Computed values

- SrMg₄Zn [Pmma]: r2SCAN L* (CIELAB colour) 90, colour parameter a* 0.00, colour coordinate b* -1, C* (CIELAB color) 1